Na₅Co₂S₅ (space group I4mm) by r²SCAN => shear modulus μ 14.7 GPa, Young modulus 38.3 GPa, Poisson's coefficient ν 0.30, crystallographic density Dx 2.63 g/cm3, bulk modulus (K) 31.8 GPa, universal anisotropy factor AU 0.29
Y3Co7Ga2 (space group R-3m) by r²SCAN => shear modulus μ 50.3 GPa, Young modulus 132 GPa, Poisson's coefficient ν 0.32, crystallographic density Dx 7.48 g/cm3, bulk modulus (K) 119 GPa, universal anisotropy factor AU 0.48